According to HSE06, interstitial H (charge 0; as H on metal; nearest metals Zn at 1.7 Å, Zn at 1.8 Å, Ga at 3.2 Å, Ga at 3.3 Å and Ga at 3.3 Å) in amorphous Ga-Zn mixed oxide with a molar Ga-to-Zn ratio of 1:1 (remark: not checked against measurements; a learned potential made the glass; the structure isn't a minimum in HSE06) has an E(q) − ½[E(q−1) + E(q+1)], positive when this form is never stable, hydride only at -1 of 2.17 eV.